Simulation summary

B3LYP-D4/C-PCM with 12 explicit outer waters gives the aqueous species InF3(OH)(H2O)2⁻ (six-coordinate octahedral, total spin 0) an average first-shell In–F distance of 2.140 angstrom, an In–O(H) bond length (avg.) of 2.095 angstrom, a mean In–O(H2O) bond length of 2.221 angstrom, a hydrogen-bond number N_HB (donor: solute, acceptor: outer waters) of 5 and a no. of H-bonds accepted from outer H₂O of 7.
B3LYP-D4/C-PCM with 12 explicit outer waters predicts that the aqueous species InF4(H2O)2⁻ (six-coordinate octahedral, total spin 0) has an average first-shell In–F distance of 2.106 angstrom, a mean In–O(H2O) bond length of 2.222 angstrom, a hydrogen-bond number N_HB (donor: solute, acceptor: outer waters) of 4 and a no. of H-bonds accepted from outer H₂O of 7.